We ran rSCAN on a neutral Al-on-As antisite (next to 3 Al and 1 In) in InAlPAs [R3m] (32-atom cell, from the pure elements) (remark: doubtful: it includes the strain energy of another functional's geometry) and found that its defect formation energy is 3.38 eV. When a neutral Ba antisite on the Pd site (BaPd) in hexagonal BaPdP [No. 187] (supercell size: 24 atoms, reference: pure elements) is calculated with rev-vdW-DF2 (remark: doubtful: it includes the strain energy of another functional's geometry), the defect formation energy is 1.95 eV. When a neutral Zr-on-Bi antisite in Zr2BiO2 [I4/mmm] (25-atom cell, from the pure elements) is calculated with r2SCAN, the defect formation energy is 2.85 eV. When a neutral Ga monovacancy (VGa) (site 2 of 2) in rhombohedral CrGa2AlO6 [No. 146] (supercell size: 40 atoms, reference: pure elements) is calculated with r2SCAN (remark: doubtful), the defect formation energy is 6.10 eV. When a neutral Se monovacancy (VSe) (next to 1 Ca, 3 Sc and 2 Y) in monoclinic CaYSc2Se4 [No. 10] (supercell size: 32 atoms, reference: pure elements) is calculated with r²SCAN+SOC (remark: doubtful: it includes the strain energy of another functional's geometry), the defect formation energy is 4.33 eV. We ran SevenNet-l3i5 (machine-learned potential) on a neutral In antisite on the Ti site (InTi) in cubic TiRuRhIn [No. 216] (supercell size: 32 atoms, reference: pure elements) and found that its defect formation energy is 1.18 eV. When a neutral Sb vacancy (4-fold site) in RbMg4Sb3 [P4/mmm] (32-atom cell, from the pure elements) is calculated with PBEsol+D3(BJ) (remark: doubtful: it includes the strain energy of another functional's geometry), the defect formation energy is 2.81 eV. When a neutral Na monovacancy (VNa) in tetragonal Na2TlPS4 [No. 121] (supercell size: 32 atoms, reference: pure elements) is calculated with mBEEF (remark: doubtful: it includes the strain energy of another functional's geometry), the defect formation energy is 3.35 eV.